HSE06 on r²SCAN geometries predicts that Zr-doped GaAs (F-43m, 6.25% of Ga sites substituted, 1.4×10²¹ cm⁻³) (neutral dopants in a periodic supercell, undoped r2SCAN lattice parameters, without SOC) (remark: not checked against measurements) has a centroid of the second-lowest minority-spin Zr d band in the conduction band, measured from the valence band maximum of 2.68 eV, a bottom of the second-lowest minority-channel Zr d state in the conduction band, referenced to the valence band top of 2.53 eV, an E_max of the second-lowest minority-spin Zr d level in the CB, referenced to the valence band maximum of 2.82 eV, a filling of the second-lowest minority-channel Zr d resonance in the conduction band of 0.0 % and a Zr projection of the second-lowest Zr d level in the minority-spin conduction band of 44 %.